Within DFT-r2SCAN, tetragonal Ca₂Ru₅Ga₉ (No. 139) is found to have a DOS at EF of 0.25 per eV per atom. Within DFT-r2SCAN, orthorhombic VCoNiIr (No. 47) is found to have a DOS at EF of 0.46 per eV per atom. Within DFT-r2SCAN, Y2RhPt5 (Pbam) is found to have a DOS at EF of 0.89 per eV per atom. Within DFT-r2SCAN, rhombohedral BaZn₂In (No. 160) is found to have a DOS at EF of 0.67 per eV per atom. rhombohedral Ca₃Ag₃Au (No. 148) was studied in DFT-r2SCAN, where its DOS at EF equals 0.39 per eV per atom. Sc6Co2Ni (Immm) was studied in DFT-r2SCAN, where its DOS at EF equals 0.74 per eV per atom. CaMgGa2Al2 (P-3m1) was studied in DFT-r2SCAN, where its DOS at EF equals 0.38 per eV per atom. monoclinic Ir₃Te₄S₂ (No. 12) was studied in DFT-r2SCAN, where its DOS at EF equals 0.17 per eV per atom. Within DFT-r2SCAN, monoclinic ZrTi₂NiPd₃As₄ (No. 6) is found to have a DOS at EF of 0.17 per eV per atom. orthorhombic BaCoSi₂ (No. 59) was studied in DFT-r2SCAN, where its DOS at EF equals 0.59 per eV per atom. orthorhombic Sr₂Ga₃Si (No. 69) was studied in DFT-r2SCAN, where its DOS at EF equals 0.24 per eV per atom. Rh4Pt3Zn (C2/m) was studied in DFT-r2SCAN, where its DOS at EF equals 1.28 per eV per atom. Within DFT-r2SCAN, monoclinic VCo₂Pt₆ (No. 12) is found to have a DOS at EF of 0.76 per eV per atom. tetragonal SrRh₄Sb₂ (No. 136) was studied in DFT-r2SCAN, where its DOS at EF equals 0.65 per eV per atom. orthorhombic CaY₂Ag₃In₃ (No. 38) was studied in DFT-r2SCAN, where its DOS at EF equals 0.48 per eV per atom. Within DFT-r2SCAN, tetragonal Sr₂Zn₃Ga₅ (No. 115) is found to have a DOS at EF of 0.35 per eV per atom.